{"compound": "gas-phase reaction MoF2(OH)3 → MoF(OH)3 + F", "method": "ωB97M(2)//PBE0-D3(BJ)", "bond strength as the dissociation enthalpy at T = 298 K [kJ mol⁻¹]": 440.4}
{"compound": "gas-phase dissociative electron attachment e⁻ + TaMeCl → TaCl⁻ + CH3", "method": "ωB97M-V//ωB97X-D3(BJ)", "remark": "not checked against measurements; includes a large, rough spin-orbit shift; a ground state's spin is unsure", "thermodynamic threshold energy at 0 K [eV]": 1.75}
{"compound": "amorphous multicomponent oxide with In, Ga and Zn cations in a mole ratio of 4:1:1", "system": "O atom (bonded to 3 In and 1 Zn; 3.40 Å from the defect) at an O vacancy (charge 0; the missing O was bonded to 3 In and 1 Zn; nearest metals In at 1.7 Å, In at 2.1 Å, Zn at 2.3 Å, In at 2.4 Å and Zn at 3.3 Å)", "method": "LAK on r2SCAN geometries", "remark": "such values missed their lab check; a learned potential made the glass; it may ionize in a larger cell", "¹⁷O C_Q [MHz]": 1.66}
{"compound": "interstitial H in amorphous In-Ga-Zn-O with an In:Ga:Zn atomic ratio of 1:1:2", "system": "defect charge +1, hydroxyl bridging Ga and In via its O, with bonds of 1.87 and 2.16 Å respectively, H to next O 1.56 Å", "method": "r2SCAN", "remark": "a learned potential made the glass; this method's wavenumbers just missed their lab check", "harmonic O–H stretch wavenumber [1/cm]": 2856, "O–H distance [Å]": 1.007, "H Bader charge [e]": 0.63}
{"compound": "amorphous InGaZnO4 (a-InGaZnO4)", "system": "O atom (bonded to 2 Ga and 1 Zn; 3.20 Å from the defect) at an O vacancy (charge 0; the missing O was bonded to 1 Ga and 2 Zn; nearest metals Zn at 1.8 Å, Zn at 2.4 Å, Ga at 3.5 Å, Zn at 3.6 Å and Zn at 3.6 Å)", "method": "HSE06 on r2SCAN geometries", "remark": "such values missed their lab check; a learned potential made the glass; it may ionize in a larger cell; includes a lasting rearrangement of the glass", "¹⁷O C_Q [MHz]": 4.66}
{"compound": "methylated a-SiO2 slab modeling SiOCH, bearing 2.8 Si-CH3 groups and 1.4 OH groups per nm²", "system": "HfCl4 adsorbed on a full inhibitor layer of (dimethylamino)trimethylsilane (bound by SiMe3(NMe2) + H* → SiC3H9* + C2H7N; 0.7 per nm²), 1.45 nm² periodic slab, gas held at 10 Pa", "method": "transition-state theory on r2SCAN+rVV10", "remark": "not checked against measurements; one patch of a glass that a learned potential made; the slab may have a lower form; with estimated vibrations", "lg θeq for molecular adsorption at 250 °C, with no reactions considered": -9.1}
{"compound": "a free-standing (100) film of 6 cation layers cut from cubic (fluorite, Fm-3m) CeO2", "system": "with 2 H2O taken up on each face per 29 Å² cell", "method": "r2SCAN+rVV10", "remark": "the same calculation in HSE06 missed its lab check; sensitive to the arrangement of H; the k-mesh can miss a band edge", "ionisation energy I from bulk Ev (mean of top and bottom faces) [eV]": 6.29}
{"compound": "gas-phase reaction AlH2(SMe) → AlH + MeSH", "method": "ωB97M-V//PBE0-D3(BJ)", "remark": "not checked against measurements; the program warned about an electronic state", "enthalpy of activation at 298 K (one step) [kJ mol⁻¹]": 268.9, "one-step activation free energy at 298 K and 1 bar [kJ mol⁻¹]": 268, "one-step activation free energy at 500 K and 1 bar [kJ mol⁻¹]": 267, "one-step activation free energy at 700 K and 1 bar [kJ mol⁻¹]": 266}
{"compound": "SiC", "space_group": "P63mc", "system": "recoiling Si atom, 4H polytype, PKA on one of the inequivalent sites with 4 C nearest neighbors, 192-atom supercell at 0 K, recoil along [0.83 -1 0.17 -0.06], 51° from the direction to a bonded neighbor, impact parameter 0.6 Å with the C atom 3.6 Å ahead, single trajectory at a PKA energy of 51.4 eV", "method": "r2SCAN", "remark": "not checked against measurements", "stored defect energy after relaxation [eV]": 10.58}
{"compound": "Co impurity at the bcc W Σ9 (114)[1-10] symmetric tilt GB", "system": "sitting substitutionally on W positions, solute excess counted as 2.35 solute atoms per nm²", "method": "PBEsol + Landauer transport", "remark": "the same calculation in r2SCAN missed its lab check on pure metals' clean boundaries; the functionals differ widely on the added resistance; what a magnetic solute adds depends strongly on the functional; the functionals differ on the solute's moment; may not be converged; its magnetic state is unsure", "excess specific resistance relative to the clean boundary [fΩ m²]": 0.1, "area-specific resistance [fΩ m²]": 1.32, "average probability of electron reflection [%]": 55.7, "Landauer conductance per unit cross-sectional area [×10¹⁵ S/m²]": 0.4216}
{"compound": "Langmuir–Hinshelwood step AlCl(a) + H(a) → Al(a) + HCl(a) on the (111) face of Ni", "method": "optB88-vdW//rev-vdW-DF2", "remark": "this method puts whole depositions too far uphill", "ΔE_rxn (species adsorbed separately) [eV]": 2.21}
{"compound": "hexagonal close-packed Ru", "system": "Zr substitutional", "method": "PBEsol", "remark": "this method missed its lab check", "relaxation volume ΔV_rel [Å³]": 6.4, "rate of change of formation energy with (001) in-plane biaxial tensile strain [meV/%]": -163, "formation energy change per unit tensile strain under [100] uniaxial stress [meV/%]": -60}